Computed values

formula & symmetry & case & theory & remark & result \\
\hline
Ba2SrHf3O9 & P-3m1 & - & GGA-PBEsol & doubtful & harmonic mean of the directional hole effective masses 1.112 mₑ \\
ordered Si0.25Ge0.75O2 & #5 & uniaxial [010] strain of -1% & GGA-PBEsol & - & harmonic mean of the directional hole effective masses 2.707 mₑ; strain energy 0.291 meV/atom; σ_uniaxial (tensile > 0) -0.348 GPa \\
AlBNP & #156 & -2% equibiaxial strain in (0001) & GGA-PBEsol & - & harmonic mean of the directional hole effective masses 0.391 mₑ; strain energy 13.11 meV/atom; direction-averaged in-plane stress σ_ip (positive for tension) -9.450 GPa \\
ZnPbSn2O6 & #8 & - & GGA-PBE & doubtful & harmonic mean of the directional hole effective masses 1.886 mₑ \\
ordered GaTe0.5Se0.5 & #187 & uniaxial [11-20] strain of -0.8% & PBE+D3(BJ) & doubtful: the gap is so narrow that the bands may be inverted & harmonic mean of the directional hole effective masses 0.098 mₑ \\
Cs3TiF7 & #127 & +1.2% equibiaxial strain in (001) & GGA-PBE & doubtful & harmonic mean of the directional hole effective masses 3.394 mₑ \\
Ba2PbSn3O9 & #123 & - & GGA-PBEsol & doubtful & harmonic mean of the directional hole effective masses 1.438 mₑ \\
beta-silicon nitride & - & +2.4% axial strain along [1-100] at fixed cross-section & GGA-PBEsol & - & harmonic mean of the directional hole effective masses 1.058 mₑ; σ_uniaxial (tensile > 0) 9.641 GPa \\
AlB5N6 & #155 & -1% equibiaxial strain in (0001) & revPBE+D3(BJ) & - & harmonic mean of the directional hole effective masses 0.994 mₑ \\
HfZr2SiO8 & #21 & - & GGA-PBE & doubtful & harmonic mean of the directional hole effective masses 3.323 mₑ \\
HfWO5 & #31 & - & GGA-PBE & doubtful & harmonic mean of the directional hole effective masses 4.082 mₑ \\
ordered Rb0.5Na0.5PbBr3 & #123 & - & revPBE+D3(BJ) & - & harmonic mean of the directional hole effective masses 0.117 mₑ \\
In4Se3S & - & sheet, +4% biaxial strain in its plane & DFT-LDA & - & harmonic mean of the directional hole effective masses 2.066 mₑ \\
ordered BaZr0.5Ti0.5O3 & #25 & uniaxial [100] strain of +1.6% & GGA-PBEsol & doubtful & harmonic mean of the directional hole effective masses 1.211 mₑ \\
calcium chloride (CaCl2) & #166 & at the lattice parameters of CdCl2 & r²SCAN+D3(BJ)-ATM & - & harmonic mean of the directional hole effective masses 1.140 mₑ \\
cesium dihydrogen arsenate (CsH2AsO4) & #11 & - & GGA-PBE & doubtful & harmonic mean of the directional hole effective masses 5.785 mₑ \\
MgZn2O3 & #12 & - & GGA-PBEsol & doubtful & harmonic mean of the directional hole effective masses 1.234 mₑ \\
CdGeSTe & #160 & - & r2SCAN meta-GGA & - & harmonic mean of the directional hole effective masses 0.422 mₑ \\
AlB3N4 & #187 & - & r2SCAN meta-GGA & doubtful & harmonic mean of the directional hole effective masses 1.242 mₑ \\
Ga2AlN3 & Immm & +1% uniaxial strain along [001], other dimensions held & r2SCAN meta-GGA & - & harmonic mean of the directional hole effective masses 0.596 mₑ; strain energy 1.500 meV/atom; σ_uniaxial (tensile > 0) 5.371 GPa \\
GeSi2N4 & Cc & -1% uniaxial strain along [001] & PBE+D3(BJ) & doubtful & harmonic mean of the directional hole effective masses 1.301 mₑ \\
Rb6O2ClI & P4/mmm & - & GGA-PBE & - & harmonic mean of the directional hole effective masses 1.029 mₑ \\
SnPbBr4 & P2/m & - & PBE+rVV10L & - & harmonic mean of the directional hole effective masses 0.940 mₑ \\
strontium magnesium tungstate (Sr2MgWO6) & #225 & at a pressure of 2 GPa & r2SCAN meta-GGA & doubtful & harmonic mean of the directional hole effective masses 1.325 mₑ \\